DFT results

low-density amorphous InGaZnO4 (5.24 g/cm³), In atom (bonded to 5 O; 3.94 Å from the defect) at interstitial H (charge -1; as H on metal; nearest metals In at 1.8 Å, In at 2.8 Å, Ga at 3.0 Å, Zn at 3.2 Å and In at 3.3 Å); HSE06 on r²SCAN geometries (remark: such values missed their lab check, which had only other elements; a learned potential made the glass; usually not the lowest form at this charge; includes a lasting rearrangement of the glass); quadrupole coupling C_Q of ¹¹⁵In -273 MHz